Calculated properties

We ran HSE06@PBE on a freestanding sheet of Bi2Sb2SeTe5 (Cm, monoclinic) (1L) and found that its electron affinity is 4.19 eV.
We ran PBEsol on rock-salt sodium chloride (001) (Fm-3m, cubic) (14.0 Å slab) and found that its electron affinity is 1.68 eV. As measured, NaCl (rock salt, Fm-3m) has an electron affinity of 0.5 eV (single crystal, from lowering of Na work function at Na colloids in NaCl, photoconductivity versus photoemission threshold).
When NbLaBa2O6 (010) (C2/m, monoclinic) (9.2 Å slab) is calculated with PBE, the electron affinity is 2.93 eV.
We ran r2SCAN on NaLuSSe (110) (I41md, tetragonal) (11.9 Å slab) and found that its electron affinity is 2.62 eV.
We ran revTPSS on a (11-20) thin film of GaInSb2 (approximately 9 Å thick, with As on the outermost Sb sites) and found that its electron affinity is 3.84 eV.
We ran PW91 on monoclinic copper germanium sulfide (010) (11.1 Å slab) and found that its electron affinity is 4.56 eV.
We ran PBE on HZO (001) (P21/c, monoclinic) (5.3 Å slab) and found that its electron affinity is 3.18 eV.
When the (11-20) surface of PbCdSeTe (R3m) (8.7 Å film) is calculated with HSE06, the electron affinity is 3.21 eV.
We ran LAK on Al4InP3As2 (11-20) (R3m, rhombohedral) (4.0 Å slab) and found that its electron affinity is 3.53 eV.
When a freestanding sheet of Ge2SSe is calculated with PBEsol, the electron affinity is 3.48 eV.
When the (11-20) surface of α-LiAlO2 (R-3m) (5.7 Å film) is calculated with PBEsol+D3(BJ), the electron affinity is 2.53 eV.
When Sn2GeSeTe2 (11-20) (P3m1, trigonal) (6.4 Å slab) is calculated with PBEsol, the electron affinity is 4.23 eV.